Calculated properties

With PBEsol, we obtain for triclinic Ga4Al3As7 (P1) a conduction-band effective mass of 0.06 m_e. With PBEsol, we obtain for KAsH4 (C2) a conduction-band effective mass of 0.52 m_e. With v2-sregTM, we obtain for tetragonal carbon dioxide (CO2) (P42/mnm) a conduction-band effective mass of 0.71 m_e. Calculations on rhombohedral Cu3TaS3Te (R3m) (+1% uniaxial strain parallel to [1-100]) with rev-vdW-DF2 (remark: doubtful) yield a conduction-band effective mass of 1.16 m_e. Calculations on triclinic C8H9N3O2Se2 (P-1) with rVV10 (remark: doubtful) yield a conduction-band effective mass of 5.13 m_e. With r2SCAN, we obtain for tetragonal K4OBr2 (I4/mmm) (+3% strain along the [110] axis, no transverse cell relaxation) a conduction-band effective mass of 0.42 m_e. Calculations on monoclinic CsK2Ag3C6 (C2/m) with EV93 (remark: doubtful) yield a conduction-band effective mass of 0.58 m_e. With HSE06, we obtain for MgLi2TiS4 (I-42m) a conduction-band effective mass of 1.14 m_e. Calculations on Ca4MgTe4S (Immm) with LDA (remark: doubtful) yield a conduction-band effective mass of 0.38 m_e. Calculations on CsRbPdC2 (P3m1) with HSE06 yield a conduction-band effective mass of 0.57 m_e. With r2SCAN+D3(BJ), we obtain for orthorhombic LuVPO (Pmma) (remark: doubtful) a conduction-band effective mass of 0.83 m_e. Calculations on trigonal Sn2Cd6S7Se (P3m1) with TASK yield a conduction-band effective mass of 0.99 m_e.